Task: estimate the DFT-r2SCAN result for GaIn2MgSr in I-4m2.
Answer: dip position in the reflection spectrum 420 nm and dip reflectance 56 %

Q: What does DFT-r2SCAN give for Sc2Fe3Al in P63/mmc?
A: The dip position in the reflection spectrum is 570 nm and the dip reflectance is 54 %.

Q: What does DFT-r2SCAN give for R-phase NiTi in P-3?
A: The dip position in the reflection spectrum is 560 nm and the dip reflectance is 43 %.

Q: What does DFT-r2SCAN give for ScHfIr in Pnma?
A: The dip position in the reflection spectrum is 480 nm and the dip reflectance is 41 %.

Task: estimate the DFT-r2SCAN result for GaCuRh2Sc4 in R-3m.
Answer: dip position in the reflection spectrum 540 nm and dip reflectance 29 %

Task: estimate the DFT-r2SCAN result for Li4P3 in Pnma.
Answer: dip position in the reflection spectrum 550 nm and dip reflectance 20 %

Task: estimate the DFT-r2SCAN result for NiCuGa6 in Cmmm.
Answer: dip position in the reflection spectrum 670 nm and dip reflectance 66 %

Q: What does DFT-r2SCAN give for MoZrP in Pnma?
A: The dip position in the reflection spectrum is 650 nm and the dip reflectance is 47 %.

Q: What does DFT-r2SCAN give for RhCr3 in Pm-3n?
A: The dip position in the reflection spectrum is 410 nm and the dip reflectance is 57 %.

Q: What does DFT-r2SCAN give for Hf2CP in P6_3/mmc?
A: The dip position in the reflection spectrum is 510 nm and the dip reflectance is 38 %.

Task: estimate the DFT-r2SCAN result for YPdAs in P63/mmc.
Answer: dip position in the reflection spectrum 410 nm and dip reflectance 34 %

Task: estimate the r2SCAN+rVV10 result for Pt2La4I3 in P-3m1.
Answer: dip position in the reflection spectrum 480 nm and dip reflectance 18 %

Task: estimate the DFT-r2SCAN result for LaCuGa3 in I-4m2.
Answer: dip position in the reflection spectrum 700 nm and dip reflectance 53 %

Q: What does DFT-r2SCAN give for Zn4CrHf in F-43m?
A: The dip position in the reflection spectrum is 510 nm and the dip reflectance is 51 %.

Task: estimate the DFT-r2SCAN result for Zn9HfMg2 in R-3m.
Answer: dip position in the reflection spectrum 620 nm and dip reflectance 57 %

Q: What does DFT-r2SCAN give for Al2LaCaSi2 in P-3m1?
A: The dip position in the reflection spectrum is 520 nm and the dip reflectance is 37 %.